Relaxed structures from a DFT study of these cases:
- an N vacancy with added Cl near the interface of Si3N4 on the polar faces of Al0.25Ga0.75N
- an N vacancy near the interface of Si3N4 on the polar faces of Al0.25Ga0.75N

They can include metastable forms and reference structures, such as a clean host or a free molecule. Learned potentials proposed many of the starting structures, and made any amorphous part.

A periodic cell (Al20ClGa55H21N145Si50, charge +1, net moment 1 μB), relaxed in HSE06:
292
Lattice="11.4786 0 0 -0.4415 11.4701 0 -0.3003 -0.2072 23.7841" pbc="T T T"
H 7.298 10.293 0.016
N 10.199 1.204 0.464
N 0.038 6.634 0.535
N 9.173 4.41 0.676
N 6.994 1.982 0.787
N 3.833 2.718 0.826
N 0.751 3.524 0.832
N 6.093 5.029 0.761
N 2.129 8.9 0.824
N 10.566 9.68 0.816
N 4.305 11.081 0.763
N 1.639 0.418 0.948
N 8.308 7.372 0.923
N 5.251 8.044 0.907
N 3.104 5.806 0.953
N 7.473 10.418 1.001
Ga 8.746 2.497 1.226
Al 0.408 1.68 1.341
Ga 10.143 7.858 1.327
Al 9.255 10.971 1.296
Ga 6.539 0.276 1.4
Ga 3.367 0.897 1.42
Ga 5.688 3.191 1.379
Ga 2.58 4.096 1.446
Ga 10.954 4.873 1.38
Ga 7.835 5.573 1.437
Al 4.767 6.27 1.437
Ga 1.794 7.053 1.352
Al 0.846 10.189 1.4
Ga 6.992 8.63 1.542
Ga 3.904 9.332 1.474
N 8.798 2.51 3.236
N 9.236 10.94 3.215
N 0.364 1.757 3.259
N 5.667 3.318 3.341
N 10.973 4.841 3.293
N 10.108 7.838 3.296
N 0.873 10.075 3.309
N 6.533 0.207 3.352
N 3.503 0.955 3.368
N 2.582 4.053 3.395
N 7.833 5.545 3.37
N 4.833 6.328 3.359
N 1.746 7.112 3.352
N 3.905 9.323 3.401
N 6.958 8.612 3.458
Ga 1.697 0.449 3.886
Ga 10.107 1.242 3.921
Ga 7.004 2.013 3.905
Ga 0.812 3.517 3.948
Ga 9.217 4.275 3.922
Al 6.086 5.05 3.949
Al 3.05 5.827 3.898
Ga 10.559 9.656 3.896
Ga 7.464 10.447 3.936
Ga 3.91 2.753 3.97
Ga -0.013 6.597 3.959
Ga 8.337 7.338 3.97
Al 5.213 8.077 3.988
Al 2.15 8.852 3.972
Ga 4.353 11.143 4.013
N 6.1 5.032 5.838
N 3.017 5.838 5.835
N 10.556 9.66 5.848
N 1.71 0.467 5.862
N 10.111 1.221 5.876
N 6.998 1.961 5.884
N 3.904 2.747 5.916
N 0.786 3.539 5.908
N 9.273 4.28 5.876
N 0 6.537 5.91
N 8.34 7.351 5.947
N 5.186 8.126 5.87
N 2.179 8.845 5.876
N 7.435 10.472 5.891
N 4.382 11.127 5.969
Ga 7.873 5.491 6.422
Ga 10.184 7.873 6.438
Ga 6.946 8.686 6.425
Al 6.556 0.221 6.513
Ga 3.466 0.961 6.541
Ga 0.399 1.732 6.536
Ga 8.775 2.481 6.497
Ga 5.672 3.246 6.515
Ga 2.579 4.047 6.501
Al 10.997 4.79 6.507
Ga 4.783 6.318 6.498
Al 1.746 7.088 6.468
Al 3.899 9.369 6.506
Ga 0.862 10.155 6.503
Ga 9.225 10.915 6.52
N 6.555 0.219 8.422
N 8.771 2.489 8.442
N 10.995 4.783 8.414
N 7.834 5.513 8.387
N 1.744 7.09 8.367
N 10.145 7.882 8.389
N 6.946 8.643 8.396
N 3.943 9.332 8.403
N 3.445 0.999 8.507
N 0.432 1.694 8.507
N 5.642 3.28 8.48
N 2.622 4.008 8.466
N 4.849 6.321 8.471
Ga 8.325 7.349 8.514
N 0.889 10.194 8.463
N 9.234 10.895 8.473
Ga 9.214 4.283 9.025
Al 6.11 5.023 9.026
Ga -0.014 6.585 9.006
Al 5.236 8.099 9.012
Al 1.737 0.453 9.135
Ga 10.107 1.218 9.109
Ga 6.997 1.998 9.084
Al 3.903 2.754 9.08
Ga 0.856 3.504 9.115
Ga 3.038 5.808 9.073
Ga 2.17 8.858 9.087
Ga 10.61 9.666 9.103
Ga 7.45 10.423 9.078
Ga 4.332 11.139 9.058
N 6.103 4.979 10.935
N 0.052 6.597 10.944
Cl 8.389 7.38 10.865
N 5.21 8.108 10.918
N 10.097 1.281 11.038
N 3.89 2.761 10.983
N 9.204 4.269 10.968
N 3.007 5.827 11.025
N 10.716 9.707 11.05
N 7.445 10.473 11.04
N 4.288 11.059 11.01
N 1.718 0.47 11.062
N 7.048 2.011 11.064
N 0.83 3.498 11.109
N 2.201 8.795 11.064
Ga 10.985 4.842 11.547
Ga 6.481 0.231 11.625
Al 0.367 1.704 11.639
Al 8.822 2.51 11.622
Ga 5.627 3.193 11.633
Ga 4.795 6.282 11.566
Al 3.905 9.288 11.598
Ga 3.484 0.975 11.695
Ga 7.767 5.273 11.742
Al 1.743 7.048 11.675
Ga 10.524 8.009 11.749
Ga 6.758 8.88 11.724
Ga 2.602 4.049 11.78
Ga 1.006 10.166 11.846
Ga 9.274 10.963 11.849
H 0.296 1.584 13.22
H 3.711 1.146 13.286
N 8.908 2.963 13.429
N 6.076 0.066 13.454
N 10.816 5.184 13.474
N 8.104 5.77 13.523
N 5.016 6.097 13.455
N 1.39 7.174 13.54
N 10.023 7.79 13.518
N 6.964 8.247 13.457
N 4.06 8.694 13.557
N 5.527 3.159 13.703
N 2.922 4.293 13.659
N 1.574 9.852 13.814
H 6.498 3.379 13.945
H -0.007 4.507 13.902
N 8.925 0.125 14.018
Si 9.183 4.564 13.985
Si 8.407 7.43 14.016
H 4.272 9.623 13.958
Si 5.465 7.598 14.074
Si 4.524 4.652 14.217
Si -0.187 6.808 14.165
H 0.436 2.647 14.336
Si 2.379 8.371 14.324
H 9.253 11.057 14.443
Si 5.516 1.38 14.477
Si 6.896 11.289 14.59
Si 8.766 1.78 14.68
N 0.543 3.394 15.035
Si 2.162 3.908 15.136
Si 0.872 10.621 15.108
N 7.141 1.489 15.225
N 1.488 0.822 15.389
N 10.655 10.656 15.55
N 9.215 4.339 15.644
N 3.365 2.738 15.699
N 8.458 7.882 15.709
N 4.598 0.457 15.789
N 10.07 1.873 15.843
N 5.679 7.656 15.771
N 6.519 10.189 15.805
N 4.681 4.836 15.945
N -0.391 6.789 15.892
N 2.8 8.056 16.004
Si 10.626 3.47 16.076
Si -0.133 0.813 16.157
Si 2.983 1.186 16.162
H 9.047 5.124 16.259
N 1.933 5.266 16.253
Si 7.018 8.613 16.301
N 1.275 10.03 16.743
Si 9.795 7.598 16.765
Si 4.357 7.937 16.765
Si 5.22 10.871 16.807
H 6.373 2.054 16.923
Si 4.514 3.346 16.852
Si 0.489 5.754 17.038
Si 3.426 5.403 17.059
Si -0.371 10.206 17.163
N 4.218 9.571 17.407
N 11.077 4.231 17.506
Si 2.488 9.168 17.459
N 5.657 2.358 17.592
H 6.801 6.057 17.704
N 2.545 1.383 17.798
N 10.294 8.922 17.802
N -0.154 0.316 17.878
N 9.389 6.442 17.948
N 6.822 0.127 18.04
N 4.037 6.708 17.956
N 7.077 8.777 18.011
N 3.473 4.016 18.059
H 1.963 0.661 18.193
H 8.743 2.16 18.538
N 0.595 6.758 18.456
Si 7.92 6.002 18.661
Si 7.353 10.373 18.738
Si 2.651 2.749 18.808
Si 10.058 3.901 18.938
Si 5.89 1.29 19.017
N 9.645 2.221 18.999
N 8.35 4.44 19.209
Si 10.556 6.528 19.239
N 2.089 8.856 19.192
Si 10.353 0.692 19.291
N 8.961 10.682 19.362
Si 10.095 9.31 19.501
Si 6.49 8.133 19.575
Si 4.262 6.288 19.68
N 4.963 -0.054 19.812
N 1.283 3.047 19.838
Si 1.592 7.278 19.804
N 3.798 2.309 19.984
N 5.413 4.915 20.028
N 10.921 5 19.955
N 2.553 5.873 20.136
N 7.486 6.87 20.108
N 4.882 7.934 20.121
N 6.385 2.494 20.229
N 9.882 7.786 20.178
N 6.625 9.761 20.172
Si 7.096 4.061 20.298
N 2.125 0.33 20.361
Si 1.704 10.075 20.43
Si 1.119 4.674 20.481
N -0.04 9.899 20.452
Si 4.884 3.378 20.613
Si 3.757 0.745 20.653
Si 4.77 9.75 20.652
Si 1.118 1.609 20.912
N 10.981 0.941 21.006
H -0.396 10.711 20.969
Si 8.678 7.385 21.328
N 0.685 7.375 21.41
H 0.14 8.235 21.36
N 3.128 9.896 21.52
Si 7.25 10.102 21.768
N 8.364 0.285 22.019
N 7.341 4.33 22.034
N 0.768 4.839 22.193
N 9.533 6.04 22.222
N 8.185 8.752 22.183
H 7.558 0.838 22.328
N 4.058 0.949 22.329
N 4.501 3.653 22.269
N 5.521 10.157 22.253
Si 9.803 1.261 22.373
N 1.661 2.305 22.397
N 10.102 3.042 22.381
H 5.458 6.147 22.395
Si -0.179 6.247 22.495
Si 8.951 4.412 22.686
Si 5.759 4.756 22.788
Si 4.042 10.836 22.798
Si 3.415 2.421 22.89
Si 0.362 3.356 22.894
H 1.9 8.681 23.588
H 10.215 9.447 23.578
H 7.952 7.328 23.698
H 4.99 7.891 23.673
